{"compound": "ZnTl2SiSe4", "space_group": "I-42m", "method": "DFT (PBEsol)", "single-crystal elastic constant C13 [GPa]": 18.61, "single-crystal elastic constant C33 [GPa]": 88.54, "single-crystal elastic constant C44 [GPa]": 12.77, "Voigt-Reuss-Hill Poisson ratio ν_VRH": 0.304, "longitudinal sound velocity vl (polycrystalline) [km/s]": 2.786, "shear sound speed (polycrystalline) [km/s]": 1.478}
{"compound": "GaAl4AsSb4", "space_group": "R3m", "method": "DFT (PBEsol)", "E_f [eV per atom]": -0.14}